Simulation summary

Compound  Case  Method  Remark  Result
H loss from SiH2Cl2* to give SiHCl2* and H* on the Si-terminated (112) facet of tetragonal-phase WSi2 already carrying 6.4 Br adatoms per nm²  1.24 nm² cell  harmonic transition-state theory on r2SCAN+rVV10//rev-vdW-DF2  the same calculation in rev-vdW-DF2 missed its lab check on clean surfaces' barriers; the layer has a lower arrangement that the search missed; the barrier may be too high, as the path starts above the reactants' lowest state; the surface itself rearranges; the layer rearranges into a higher form than its reference, and a lower one may exist  log10 of the reactive sticking coefficient at 300 °C, neglecting site blocking by the layer -16.1
the reaction Ti(N(CH3)2)3(Cp)* → Ti(CH3NCH2)(N(CH3)2)2(Cp)* + H* on Si-terminated C54-TiSi2(111) precovered with 8.8 Si per nm²  1.82 nm² cell  harmonic transition-state theory on RPBE//rev-vdW-DF2  the barrier may be too high, as the path starts above the reactants' lowest state; the search may have missed a lower arrangement of the layer; may be too fast, as any rise to the separated fragments isn't counted  log10 of the reactive sticking coefficient at 300 °C -17.2
*BH3 → *BH2 + *H on Rh(111) predosed with fluorine to 11.9 atoms nm⁻²  1.01 nm² cell  harmonic transition-state theory on r2SCAN+rVV10//rev-vdW-DF2  the same calculation in rev-vdW-DF2 missed its lab check on clean surfaces' barriers; any barrier to entering the layer is left out; the slab's lower magnetic state isn't used  log10 of the reactive sticking coefficient at 300 °C, neglecting site blocking by the layer 0.0
reaction Sc(N(CH3)2)3* → Sc(N(CH3)2)2* + N(CH3)2* on Al/Sc-terminated Al3Sc(111) precovered with 10.3 H per nm²  2.03 nm² cell  harmonic transition-state theory on r2SCAN+rVV10//rev-vdW-DF2  the same calculation in rev-vdW-DF2 missed its lab check on clean surfaces' barriers; may be too fast, as any rise to the separated fragments isn't counted  log10 of the reactive sticking coefficient at 300 °C, neglecting site blocking by the layer 0.0